Simulation summary

V7W6 (R-3m, #166) by r2SCAN meta-GGA → real part ε_1 of the complex permittivity for 633 nm light 7.9, imaginary part of the dielectric function at 633 nm 32
TaNb4Pt (P2_1/m, #11) by r2SCAN meta-GGA → real part ε_1 of the complex permittivity for 633 nm light -11, imaginary part of the dielectric function at 633 nm 28
Cu2AgAu3 (P4/mmm, #123) by r2SCAN meta-GGA → real part ε_1 of the complex permittivity for 633 nm light -10, imaginary part of the dielectric function at 633 nm 5.4
BaAu2In2 (C2/m, #12) by r2SCAN meta-GGA → real part ε_1 of the complex permittivity for 633 nm light -9.1, imaginary part of the dielectric function at 633 nm 12